| formula | symmetry | theory | remark | result |
|---|---|---|---|---|
| Re4FeAl5 | P4/mmm, No. 123 | PBEsol+SOC | - | density of states N(E) averaged over approximately E_F ± 0.2 eV 1.017 states/eV per atom |
| C10H8As3O6V | C2 | HSE06+D3 | doubtful: it relaxed to a cell whose proportions differ from the given one's by over 8% | volume 13 A^3/atom |
| LaOsSbO6 | P312 | PBE0 | - | net magnetic moment μ 0.2 μB/atom |
| Pt2NiSi2 | P3m1, No. 156 | DFT-r2SCAN | doubtful | unit cell dimension c 12.38 Å |